First-principles data

PET-OMat-S (machine-learned potential) gives Ca4Au2SbP (P2/m, no. 10) an isotropic shear modulus μ (Hill approximation) of 26.06 GPa, a polycrystalline Young's modulus (Hill) of 66.16 GPa, a Poisson's ratio (Hill) of 0.270, a polycrystalline P-wave velocity of 3.742 km s⁻¹, a transverse acoustic velocity v_T in polycrystalline form of 2.102 km s⁻¹ and a θ_D from elastic constants of 238.5 K.

PET-MAD-S 1.6 (machine-learned potential) predicts that La2Ru2GeSi (P4mm, no. 99) has an isotropic shear modulus μ (Hill approximation) of 35.50 GPa, a polycrystalline Young's modulus (Hill) of 88.40 GPa, a single-crystal elastic constant C11 of 139.8 GPa, a single-crystal elastic constant C12 of 61.54 GPa, a single-crystal elastic constant C13 of 27.12 GPa and a single-crystal elastic constant C33 of 64.00 GPa.

MACE-MPA-0 (machine-learned potential) predicts that In2Ga2BSb5 (I-4m2) has an isotropic shear modulus μ (Hill approximation) of 20.37 GPa, a polycrystalline Young's modulus (Hill) of 53.73 GPa, a single-crystal elastic constant C11 of 77.95 GPa, a single-crystal elastic constant C12 of 20.44 GPa, a single-crystal elastic constant C13 of 43.69 GPa and a single-crystal elastic constant C33 of 80.31 GPa.

rVV10 gives Sc3InO4Cl2Br2 (Fmm2) an isotropic shear modulus μ (Hill approximation) of 23.53 GPa, a polycrystalline Young's modulus (Hill) of 58.83 GPa, a max. Γ phonon freq. (computed cell) of 607.5 1/cm, a mixing energy relative to Sc2O2ClBr and In2O2ClBr in the Pmm2 structure of 20.54 meV/atom and a Poisson's ratio (Hill) of 0.250.

MACE-MPA-0+D3(BJ) (machine-learned potential) predicts that ZnIn2SnN4 (I-4, no. 82) has an isotropic shear modulus μ (Hill approximation) of 54.76 GPa, a polycrystalline Young's modulus (Hill) of 145.2 GPa, a single-crystal elastic constant C11 of 178.9 GPa, a single-crystal elastic constant C12 of 120.5 GPa, a single-crystal elastic constant C13 of 118.4 GPa and a single-crystal elastic constant C33 of 179.3 GPa.

PET-OMAD-S (machine-learned potential) gives Ge3Sn6C (R3m, no. 160) an isotropic shear modulus μ (Hill approximation) of 21.15 GPa, a polycrystalline Young's modulus (Hill) of 56.03 GPa, a single-crystal elastic constant C11 of 80.15 GPa, a single-crystal elastic constant C12 of 36.78 GPa, a single-crystal elastic constant C13 of 36.42 GPa and a single-crystal elastic constant C33 of 102.3 GPa.

PET-MAD-S 1.6 (machine-learned potential) gives CdZn4Se3Te2 (R3m) an isotropic shear modulus μ (Hill approximation) of 23.65 GPa, a polycrystalline Young's modulus (Hill) of 61.41 GPa, a single-crystal elastic constant C11 of 84.97 GPa, a single-crystal elastic constant C12 of 32.77 GPa, a single-crystal elastic constant C13 of 29.89 GPa and a single-crystal elastic constant C33 of 102.5 GPa.

MACE-MPA-0 (machine-learned potential) gives ScPtAgIn (F-43m, no. 216) an isotropic shear modulus μ (Hill approximation) of 27.58 GPa, a polycrystalline Young's modulus (Hill) of 76.03 GPa, a single-crystal elastic constant C11 of 114.7 GPa, a single-crystal elastic constant C12 of 98.52 GPa, a single-crystal elastic constant C44 of 58.67 GPa and a Poisson's ratio (Hill) of 0.378.

DFT (PBEsol) gives Ga2Al2P3Sb (R3m, no. 160) an isotropic shear modulus μ (Hill approximation) of 39.42 GPa, a polycrystalline Young's modulus (Hill) of 100.1 GPa, a single-crystal elastic constant C11 of 127.3 GPa, a single-crystal elastic constant C12 of 45.64 GPa, a single-crystal elastic constant C13 of 38.77 GPa and a single-crystal elastic constant C33 of 150.2 GPa.

DFT (PBEsol) predicts that Mg2HgO3 (C2/c, no. 15) has an isotropic shear modulus μ (Hill approximation) of 53.36 GPa, a polycrystalline Young's modulus (Hill) of 142.1 GPa, a Poisson's ratio (Hill) of 0.331, a polycrystalline P-wave velocity of 5.358 km s⁻¹, a transverse acoustic velocity v_T in polycrystalline form of 2.692 km s⁻¹ and a θ_D from elastic constants of 402.1 K.

DFT (PBEsol) predicts that CaFeOSe (P21) has an isotropic shear modulus μ (Hill approximation) of 26.84 GPa, a polycrystalline Young's modulus (Hill) of 70.89 GPa, a Poisson's ratio (Hill) of 0.321, a polycrystalline P-wave velocity of 4.800 km s⁻¹, a transverse acoustic velocity v_T in polycrystalline form of 2.466 km s⁻¹ and a θ_D from elastic constants of 314.0 K.

rVV10 gives Hg2C2P3N (P2_1, no. 4) an isotropic shear modulus μ (Hill approximation) of 4.07 GPa, a polycrystalline Young's modulus (Hill) of 11.23 GPa, a max. Γ phonon freq. (computed cell) of 2059 1/cm and a Poisson's ratio (Hill) of 0.380.

PET-OMAD-S (machine-learned potential) gives RbCdGaBr6 (P312) an isotropic shear modulus μ (Hill approximation) of 6.19 GPa, a polycrystalline Young's modulus (Hill) of 16.40 GPa, a single-crystal elastic constant C11 of 30.62 GPa, a single-crystal elastic constant C12 of 16.90 GPa, a single-crystal elastic constant C13 of 7.10 GPa and a single-crystal elastic constant C33 of 22.64 GPa.

DFT (PBEsol) predicts that Zn2SnTe4 (P-42m, no. 111) has an isotropic shear modulus μ (Hill approximation) of 19.03 GPa, a polycrystalline Young's modulus (Hill) of 48.33 GPa, a single-crystal elastic constant C11 of 50.49 GPa, a single-crystal elastic constant C12 of 24.33 GPa, a single-crystal elastic constant C13 of 28.27 GPa and a single-crystal elastic constant C33 of 52.51 GPa.

PET-OMat-S (machine-learned potential) gives Ba4LiZn3Ge4 (I-42m, no. 121) an isotropic shear modulus μ (Hill approximation) of 19.92 GPa, a polycrystalline Young's modulus (Hill) of 49.01 GPa, a single-crystal elastic constant C11 of 71.04 GPa, a single-crystal elastic constant C12 of 12.10 GPa, a single-crystal elastic constant C13 of 16.91 GPa and a single-crystal elastic constant C33 of 43.51 GPa.

DFT (PBEsol) predicts that CsLiPtF6 (P312, no. 149) has an isotropic shear modulus μ (Hill approximation) of 10.19 GPa, a polycrystalline Young's modulus (Hill) of 26.87 GPa, a single-crystal elastic constant C11 of 36.01 GPa, a single-crystal elastic constant C12 of 16.53 GPa and a single-crystal elastic constant C13 of 17.91 GPa.